First-principles data

When Cd2STe (P3m1) (+4.5% biaxial strain in the (0001) plane) is calculated with MACE-MPA-0 (machine-learned potential), the atomic volume is 33.1 A^3/atom. We ran WC on Ba4CdO5 (I4/mmm) and found that its atomic volume is 19.4 A^3/atom.